{"compound": "SiMe3(NHSiMe3) adsorbed on bare β-Si3N4(0001)", "system": "coverage 0.67 per nm², reacted: split into Si2C5H16N (on N and Si) and CH3 (on Si), 1 Si-C bond opened", "method": "HSE06-D3//r2SCAN+rVV10", "remark": "not checked against measurements; the surface is metastable, as it has a lower form; other products may be lower", "reactive adsorption energy from the gas (negative if exothermic) [eV]": -5.90}
{"compound": "WCl₅ adsorbate on a clean GaN(101̄0) substrate", "system": "coverage 1.01 per nm², reacted: split into WCl4 (on Ga and N) and Cl (on Ga), 1 W-Cl bond opened", "method": "r2SCAN+rVV10", "remark": "not checked against measurements; other products may be lower", "reactive adsorption energy from the gas (negative if exothermic) [eV]": -4.64}
{"compound": "WCl5 adsorbed on W(110), with half a layer of O in threefold hollows (2×1)", "system": "coverage 0.88 per nm², reacted: split into WCl4 (on O and W) and Cl (on W), 1 W-Cl bond opened", "method": "vdW-DF2", "remark": "not checked against measurements; other products may be lower", "reactive adsorption energy from the gas (negative if exothermic) [eV]": -1.83}
{"compound": "chlorotrimethylsilane on the bare TaC(100) surface", "system": "coverage 0.78 per nm², reacted: split into SiC3H9 (on C and Ta) and Cl (on Ta), 1 Si-Cl bond opened", "method": "rev-vdW-DF2", "remark": "the same calculation in r2SCAN+rVV10 missed its lab check; other products may be lower", "reactive adsorption energy from the gas (negative if exothermic) [eV]": -1.15}
{"compound": "AlEt3 adsorbed on fluorinated β-Ga2O3(010), with 2.9 terminal F and 8.7 bridging F per nm²", "system": "coverage 0.73 per nm², reacted: split into AlC2H5 (on F) and 2 × C2H5 (on Ga), 2 Al-C bonds opened", "method": "rev-vdW-DF2//r2SCAN+rVV10", "remark": "not checked against measurements; counts from the monomer, though the vapour can be largely dimers; the surface is metastable, as it has a lower form; other products may be lower", "reactive adsorption energy from the gas (negative if exothermic) [eV]": -3.88}
{"compound": "H₂O₂ on clean Pd(111)", "system": "coverage 0.95 per nm², reacted: split into 2 × OH (on Pd), 1 O-O bond opened", "method": "r2SCAN+rVV10", "remark": "this method missed its lab check; other products may be lower", "reactive adsorption energy from the gas (negative if exothermic) [eV]": -2.86}
{"compound": "ZrCl₄ adsorbed on OH-terminated Si(111), with one OH on each top Si atom", "system": "coverage 0.87 per nm², reacted: split into ZrCl3 (on O) and Cl (unbound), 1 Zr-Cl bond opened", "method": "rev-vdW-DF2//r2SCAN+rVV10", "remark": "not checked against measurements; an idealized termination; other products may be lower", "reactive adsorption energy from the gas (negative if exothermic) [eV]": -1.38}
{"compound": "NF₃ on OH/H-terminated Ge(100)-(2×1), one of each per dimer, with the OH groups all on one side of the dimer row", "system": "coverage 0.78 per nm², reacted: split into NF2 (on Ge) and F (on Ge), 1 F-N bond opened", "method": "rev-vdW-DF2//r2SCAN+rVV10", "remark": "not checked against measurements; other products may be lower", "reactive adsorption energy from the gas (negative if exothermic) [eV]": -2.18}
{"compound": "tetrakis(dimethylamino)tin (TDMASn) adsorbed on the bare Cu(100) surface", "system": "coverage 0.99 per nm², reacted: split into SnC6H18N3 (on Cu) and C2H6N (on Cu), 1 Sn-N bond opened", "method": "vdW-DF2", "remark": "the same calculation in r2SCAN+rVV10 missed its lab check; other products may be lower", "reactive adsorption energy from the gas (negative if exothermic) [eV]": -2.25}
{"compound": "SiF4 adsorbed on bare Ti(0001)", "system": "coverage 0.84 per nm², reacted: split into SiF3 (on Ti) and F (on Ti), 1 Si-F bond opened", "method": "rev-vdW-DF2", "remark": "the same calculation in r2SCAN+rVV10 missed its lab check; the program warned about an electronic state; other products may be lower", "reactive adsorption energy from the gas (negative if exothermic) [eV]": -3.12}
{"compound": "O2 adsorbed on bare tetragonal W2N(001), of the β-Mo2N type", "system": "coverage 0.68 per nm², reacted: split into 2 × O (on W), 1 O-O bond opened", "method": "rev-vdW-DF2", "remark": "the same calculation in r2SCAN+rVV10 missed its lab check; the surface is metastable, as it has a lower form; other products may be lower", "reactive adsorption energy from the gas (negative if exothermic) [eV]": -7.37}
{"compound": "F2 adsorbed on bare Al(111)", "system": "coverage 0.91 per nm², reacted: split into 2 × F (on Al), 1 F-F bond opened", "method": "RPBE", "remark": "the same calculation in r2SCAN+rVV10 missed its lab check", "reactive adsorption energy from the gas (negative if exothermic) [eV]": -7.87}
{"compound": "TaCl₅ on the clean bixbyite In₂O₃(111) surface", "system": "coverage 0.56 per nm², reacted: split into TaCl4 (on In and O) and Cl (on In), 1 Ta-Cl bond opened", "method": "HSE06-D3//r2SCAN+rVV10", "remark": "not checked against measurements; other products may be lower", "reactive adsorption energy from the gas (negative if exothermic) [eV]": -4.18}
{"compound": "GaMe3 adsorbed on GaAs(100)-(2×2), ending in As-S pairs", "system": "coverage 0.78 per nm², reacted: split into GaC2H6 (on As and S) and CH3 (on As), 1 Ga-C bond opened", "method": "ωB97M-V//r2SCAN+rVV10", "remark": "not checked against measurements; other products may be lower", "reactive adsorption energy from the gas (negative if exothermic) [eV]": -2.23}
{"compound": "Ti(OiPr)4 adsorbed on Si0.5Ge0.5(100)-(2×1), with one Cl on each dimer atom", "system": "coverage 0.41 per nm², reacted: split into TiC9H21O3Cl (with Cl from the surface, unbound) and C3H7O (on Si), 1 Ti-O bond opened", "method": "RPBE-D3//r2SCAN+rVV10", "remark": "not checked against measurements; one random arrangement of the alloy; other products may be lower", "reactive adsorption energy from the gas (negative if exothermic) [eV]": -0.70}
{"compound": "adsorbed CF₂ on 4H-SiC(0001̄):H with every surface C site bearing one H", "system": "coverage 1.02 per nm², reacted: CHF2 (with H from the surface, on C)", "method": "HSE06-D3//r2SCAN+rVV10", "remark": "not checked against measurements; other products may be lower", "reactive adsorption energy from the gas (negative if exothermic) [eV]": -2.76}